When interstitial H in Mg2GeO4 (Fd-3m) is calculated with r2SCAN with HSE06 band edges, the number of unpaired electrons in the +1 charge state is 0.00, the number of unpaired electrons in the 0 charge state is 1 and the number of unpaired electrons in the -1 charge state is 0.00. We ran r2SCAN with HSE06 band edges on Nd on Sr's site in Sr2MgWO6 (I4/m) (remark: further charges may be stable) and found that its zero-phonon line for hole capture in charge state 0 is 3.70 eV, its reorganization energy for hole capture by the q = 0 defect is 0.93 eV, its average phonon energy for hole capture in charge state 0 is 78 meV, its HR factor S, lower limit (h⁺ capture, charge state 0) is 11.8, its classical NMP hole-capture barrier (initial charge state 0) is 2.08 eV and its peak photon energy emitted if hole capture by the 0 charge state is radiative is 2.77 eV.